First-principles data

formula	system	functional	Ga–N(leaving group) Wiberg bond index	central Ga atomic charge (IAO) [e]	IAO-derived partial atomic charge on the N being displaced [e]
intermediate in the aqueous cleavage of the Ga-N bond of GaCl2(H2O)-NHGa(OH)2(H2O) (a cluster model of GaN) by H2O2 (keeping its O-O bond)	3 further explicit waters, etchant at 1 mol/L, a path on which the metal first binds the new group; at this point: with the bond whole and a new group other than water on the metal	ωB97M-V/SMD//B3LYP-D4	0.55	1.03	-0.95
intermediate (IM) on the aqueous-phase pathway for Ga–N bond breaking by H3PO4 in the GaCl2(H2O)-NHGa(OH)2(H2O) cluster model of GaN	3 further explicit waters, etchant at 1 mol/L, a path on which the metal first binds the new group; at this point: with the bond whole and a new group other than water on the metal	ωB97M-V/SMD//B3LYP-D4	0.55	1.04	-0.95